First-principles data

compound & space group & theory & relative permittivity ε$_r$ (electronic contribution, averaged over directions) & orientationally averaged refractive index in the long-wavelength limit \\
\hline
calcium magnesium cadmium oxide (CaMg$_2$CdO$_4$) & Cmmm & GGA-PBEsol & 4.107 & 2.026 \\